Simulation summary

r2SCAN+rVV10 predicts that Ba2SmInTe5 in Cmc21, no. 36 has a ΔEf of -1.58 eV per atom. r2SCAN meta-GGA predicts that SrPdAuGa2 in P4/nmm, no. 129 has a nearest-neighbour bond length d(Pd–Ga) of 2.52 Å, a nearest-neighbour bond length d(Au–Ga) of 2.60 Å and a nearest-neighbour bond length d(Sr–Pd) of 3.38 Å. r2SCAN meta-GGA predicts that NaBaMoN3 in C2/c, no. 15 has a cell volume per atom of 15.3 Å³/atom. r2SCAN+rVV10 gives BaCaIrGa in R3m, no. 160 a small-sphere absorption in water over the 400–700 nm range of 27 μm²/μm³ and a small-sphere absorption in water over the 700–1350 nm range of 11 μm²/μm³. r2SCAN meta-GGA gives Cu4HfS4 in I-42m a Bader partial charge averaged over Cu sites of 0.47 e, a Bader partial charge averaged over Hf sites of 1.90 e and a Bader partial charge averaged over S sites of -0.95 e. r2SCAN+rVV10 predicts that Eu4AsSe3 in I4/mmm has an electric field gradient (EFG) Vzz at arsenic nuclei of -1.03 ×10²¹ V/m², an EFG asymmetry parameter η at the As site of 0.00, an abs(CQ) for As of 7.77 MHz and a max. NQR freq. (As) of 3.89 MHz. r2SCAN meta-GGA predicts that YScAg2Ge2 in P3m1 has a L* of 79, a colour parameter a* of 0.00, a CIELAB yellow-blue coordinate b* of 5 and a chroma C* of 5. r2SCAN meta-GGA gives Zr2Rh5Ga in Pbam a small-sphere absorption in water over the 400–700 nm range of 8.0 μm²/μm³ and a small-sphere absorption in water over the 700–1350 nm range of 4.5 μm²/μm³.